First-principles data

[TM] Ba2In5Al2Ga [P-4m2] (remark: doubtful: it includes the strain energy of another functional's geometry): energy of mixing from Ba2In5Al3 and Ba2In5Ga3 in the P-4m2 structure = -0.812 meV/atom